Simulation summary

With transition-state theory on optB88-vdW//r²SCAN+rVV10, we obtain for the reaction O-[C3H9Si]* + ZnEt2 → O-ZnEt* + [C3H9Si]Et (ZnEt2 = diethylzinc) at a full inhibitor layer of (dimethylamino)trimethylsilane (bound by SiMe3(NMe2) + H* → SiC3H9* + C2H7N; 2.8 per nm²) on OH-terminated amorphous SiO₂ (4.1 OH nm⁻²) (1.45 nm² supercell, gas pressure 10 Pa) (remark: not checked against measurements; one patch of a glass that a learned potential made; the slab has a lower form; with estimated vibrations) a log10 of the net rate per site in s⁻¹, ignoring competing reactions (150 °C) of -19.9, a log10 of the net rate per site in s⁻¹, ignoring competing reactions (250 °C) of -16.5 and a log10 of the net rate per site in s⁻¹, ignoring competing reactions (350 °C) of -14.1.

With transition-state theory on rev-vdW-DF2//r²SCAN+rVV10, we obtain for the reaction pyrrole → NC4H4* + H* (by N-H scission, opening one of the surface's Si-N bonds) on amorphous Si3N4 with 4.3 NH2 and 4.3 NH per nm² (1.16 nm² cell, gas at 10 Pa) (remark: this method missed its lab check on sticking probabilities; a lower path may exist; its edge-sharing tetrahedra may be unusually reactive; one patch of a glass that a learned potential made; the product can fall back, so it assumes a further step that takes 1 s; the slab has a lower form) a log10 of the net rate per site in s⁻¹, ignoring competing reactions (150 °C) of -8.4, a log10 of the net rate per site in s⁻¹, ignoring competing reactions (250 °C) of -8.1, a log10 of the net rate per site in s⁻¹, ignoring competing reactions (350 °C) of -8.8 and a log10 of the net rate per site in s⁻¹, ignoring competing reactions (450 °C) of -9.4.

With transition-state theory on r²SCAN+rVV10, we obtain for the reaction ethanedithiol → C2H5S2* + H* (by S-H scission; ethanedithiol = 1,2-ethanedithiol) on clean (111) facet of Cu (0.88 nm² supercell, gas pressure 10 Pa) (remark: this method missed its lab check on sticking probabilities; assumes that the H is carried off) a log10 of the net rate per site in s⁻¹, ignoring competing reactions (150 °C) of 4.4, a log10 of the net rate per site in s⁻¹, ignoring competing reactions (250 °C) of 4.4, a log10 of the net rate per site in s⁻¹, ignoring competing reactions (350 °C) of 4.3 and a log10 of the net rate per site in s⁻¹, ignoring competing reactions (450 °C) of 4.3.

Calculations on the reaction HfCp2Cl2 → Hf(C5H5)2Cl* + Cl* (HfCp2Cl2 = dichlorobis(cyclopentadienyl)hafnium) on hydroxylated monoclinic ZrO2(-111), with 4.5 bridging OH per nm² (1.33 nm² cell, gas at 10 Pa) with transition-state theory on rev-vdW-DF2//r²SCAN+rVV10 (remark: this method missed its lab check on sticking probabilities; includes a rearrangement of the surface; the product can fall back, so it assumes a further step that takes 1 s) yield a log10 of the net rate per site in s⁻¹, ignoring competing reactions (150 °C) of 2.9, a log10 of the net rate per site in s⁻¹, ignoring competing reactions (250 °C) of 0.1, a log10 of the net rate per site in s⁻¹, ignoring competing reactions (350 °C) of -2.2 and a log10 of the net rate per site in s⁻¹, ignoring competing reactions (450 °C) of -4.0.

With transition-state theory on rev-vdW-DF2//r²SCAN+rVV10, we obtain for the reaction O-H* + MoCl5 → O-MoCl4* + HCl at a full inhibitor layer of hexafluoroacetylacetone (enol) (bound by Hhfac + OH* → C5HO2F6* + H2O; 2.7 per nm²), less one molecule per cell, on OH-terminated amorphous Al₂O₃ (7.2 OH nm⁻²) (1.11 nm² supercell, gas pressure 10 Pa) (remark: not checked against measurements; one patch of a glass that a learned potential made; the slab has a lower form; with estimated vibrations) a log10 of the net rate per site in s⁻¹, ignoring competing reactions (250 °C) of -2.9, a log10 of the net rate per site in s⁻¹, ignoring competing reactions (400 °C) of -2.7 and a log10 of the net rate per site in s⁻¹, ignoring competing reactions (550 °C) of -2.6.

With transition-state theory on r²SCAN+rVV10, we obtain for the reaction Zr(NMe2)4 → C8H23N4Zr* + H* (by C-H scission; Zr(NMe2)4 = tetrakis(dimethylamido)zirconium) at a full inhibitor layer of acetylacetone (enol) (bound by Hacac → C5H7O2* + ½ H2; 2.7 per nm²) on clean (110) facet of W (1.48 nm² supercell, gas pressure 10 Pa) (remark: not checked against measurements; a product has no bond to the surface, and might desorb; an unconfirmed saddle; assumes that the H is carried off; with estimated vibrations) a log10 of the net rate per site in s⁻¹, ignoring competing reactions (150 °C) of -20.6, a log10 of the net rate per site in s⁻¹, ignoring competing reactions (250 °C) of -18.0 and a log10 of the net rate per site in s⁻¹, ignoring competing reactions (350 °C) of -16.2.

With transition-state theory on ωB97M-V//r²SCAN+rVV10, we obtain for the reaction O-H* + HfCl4 → O-HfCl3* + HCl at a full inhibitor layer of pyridine (bound by pyridine + H* → C5H6N*; 1.4 per nm²) on OH-terminated amorphous TiO₂ (4.1 OH nm⁻²) (1.46 nm² supercell, gas pressure 10 Pa) (remark: not checked against measurements; from a constrained structure, not a true saddle; includes a rearrangement of the surface; one patch of a glass that a learned potential made; the reference layer relaxed to a lower form; with estimated vibrations) a log10 of the net rate per site in s⁻¹, ignoring competing reactions (150 °C) of 0.4, a log10 of the net rate per site in s⁻¹, ignoring competing reactions (250 °C) of 3.3 and a log10 of the net rate per site in s⁻¹, ignoring competing reactions (350 °C) of 4.0.

Calculations on the reaction O-H* + MoCl5 → O-MoCl4* + HCl at a full inhibitor layer of (dimethylamino)trimethylsilane (bound by SiMe3(NMe2) + H* → SiC3H9* + C2H7N; 2.5 per nm²) on NH₂/OH/NH-terminated amorphous Si₂N₂O (1.7, 3.4 and 3.4 groups/nm², respectively) (1.18 nm² supercell, gas pressure 10 Pa) with transition-state theory on optB88-vdW//r²SCAN+rVV10 (remark: not checked against measurements; its edge-sharing tetrahedra may be unusually reactive; one patch of a glass that a learned potential made; the slab has a lower form; with estimated vibrations) yield a log10 of the net rate per site in s⁻¹, ignoring competing reactions (250 °C) of -18.1, a log10 of the net rate per site in s⁻¹, ignoring competing reactions (400 °C) of -14.2 and a log10 of the net rate per site in s⁻¹, ignoring competing reactions (550 °C) of -11.6.

Calculations on the reaction O-H* + MoO2Cl2 → O-MoOCl2(OH)* on amorphous Ta2O5 with 4.7 OH per nm² (1.27 nm² cell, gas at 10 Pa) with transition-state theory on HSE06-D3(BJ)//r²SCAN+rVV10 (remark: r2SCAN+rVV10 missed its lab check on sticking probabilities; a lower path may exist; a proton moves first, over the path's highest saddle; includes a surface proton's move; one patch of a glass that a learned potential made; other bonds change too; the product can fall back, so it assumes a further step that takes 1 s; the slab has a lower form) yield a log10 of the net rate per site in s⁻¹, ignoring competing reactions (150 °C) of 0.9, a log10 of the net rate per site in s⁻¹, ignoring competing reactions (250 °C) of 0.8, a log10 of the net rate per site in s⁻¹, ignoring competing reactions (350 °C) of 0.7 and a log10 of the net rate per site in s⁻¹, ignoring competing reactions (450 °C) of -0.8.

Calculations on the reaction Ru(C6H6)(chd) → RuC12H14(H)* (in which its Ru-C bond parts, with what it took from the surface in brackets; Ru(C6H6)(chd) = (benzene)(1,3-cyclohexadiene)ruthenium) on H-terminated Si(100)-(2×1), one H per surface dimer atom (1.18 nm² supercell, gas pressure 10 Pa) with transition-state theory on optB88-vdW//r²SCAN+rVV10 (remark: r2SCAN+rVV10 missed its lab check on sticking probabilities; a lower path may exist; the product can fall back, so it assumes a further step that takes 1 s; with estimated vibrations) yield a log10 of the net rate per site in s⁻¹, ignoring competing reactions (150 °C) of -8.7, a log10 of the net rate per site in s⁻¹, ignoring competing reactions (250 °C) of -9.9, a log10 of the net rate per site in s⁻¹, ignoring competing reactions (350 °C) of -10.7 and a log10 of the net rate per site in s⁻¹, ignoring competing reactions (450 °C) of -11.3.

Calculations on the reaction Hf(OtBu)4 → C16H35HfO4* + H* (by C-H scission; Hf(OtBu)4 = tetrakis(tert-butoxo)hafnium) at a full inhibitor layer of trimethoxy(propyl)silane (bound by Si(nPr)(OMe)3 → SiC6H15O3* + ½ H2; 1.9 per nm²) on clean (0001) facet of Ru (1.57 nm² supercell, gas pressure 10 Pa) with transition-state theory on optB88-vdW//r²SCAN+rVV10 (remark: not checked against measurements; an unconfirmed saddle; assumes that the H is carried off; the inhibitors move aside, over an unknown barrier; with estimated vibrations) yield a log10 of the net rate per site in s⁻¹, ignoring competing reactions (150 °C) of -6.7, a log10 of the net rate per site in s⁻¹, ignoring competing reactions (250 °C) of -6.5 and a log10 of the net rate per site in s⁻¹, ignoring competing reactions (350 °C) of -6.3.

With transition-state theory on optB88-vdW//r²SCAN+rVV10, we obtain for the reaction C4H10N* + H* → BuNH2 at a full inhibitor layer of butylamine (bound by BuNH2 + OH* → C4H10N* + H2O; 4.2 per nm²) on OH-terminated amorphous HfO₂ (6.7 OH nm⁻²) (A = 1.19 nm² per cell) (remark: r2SCAN+rVV10 missed its lab check on layers' densities and losses; one patch of a glass that a learned potential made) a log10 of the net rate per site in s⁻¹, ignoring competing reactions (150 °C) of 4.7, a log10 of the net rate per site in s⁻¹, ignoring competing reactions (250 °C) of 6.6, a log10 of the net rate per site in s⁻¹, ignoring competing reactions (350 °C) of 7.6 and a log10 of the net rate per site in s⁻¹, ignoring competing reactions (450 °C) of 8.3.

Calculations on the reaction Hf(NEtMe)4 → Hf(NEtMe)3* + NEtMe* (Hf(NEtMe)4 = tetrakis(ethylmethylamido)hafnium) on bare TiN(100) slab (1.16 nm² supercell, gas pressure 10 Pa) with transition-state theory on r²SCAN+rVV10 (remark: this method missed its lab check on sticking probabilities; crowded by its periodic images; the product can fall back, so it assumes a further step that takes 1 s; with estimated vibrations) yield a log10 of the net rate per site in s⁻¹, ignoring competing reactions (150 °C) of -5.5, a log10 of the net rate per site in s⁻¹, ignoring competing reactions (250 °C) of -4.6, a log10 of the net rate per site in s⁻¹, ignoring competing reactions (350 °C) of -4.0 and a log10 of the net rate per site in s⁻¹, ignoring competing reactions (450 °C) of -4.9.

Calculations on the reaction O-H* + Hf(MeCp)2Me(OMe) → O-Hf(MeCp)2Me* + MeOH (Hf(MeCp)2Me(OMe) = methoxo(methyl)bis(methylcyclopentadienyl)hafnium) on amorphous MoO3 with 4.1 OH per nm² (a model of molybdenum's native oxide) (1.46 nm² cell, gas at 10 Pa) with transition-state theory on rev-vdW-DF2//r²SCAN+rVV10 (remark: this method missed its lab check on sticking probabilities; a lower, reacted state exists; an electron probably moves on adsorption; an upper limit; from a constrained structure, not a true saddle; one patch of a glass that a learned potential made; with estimated vibrations) yield a log10 of the net rate per site in s⁻¹, ignoring competing reactions (150 °C) of 4.0, a log10 of the net rate per site in s⁻¹, ignoring competing reactions (250 °C) of 3.0, a log10 of the net rate per site in s⁻¹, ignoring competing reactions (350 °C) of 1.9 and a log10 of the net rate per site in s⁻¹, ignoring competing reactions (450 °C) of 1.1.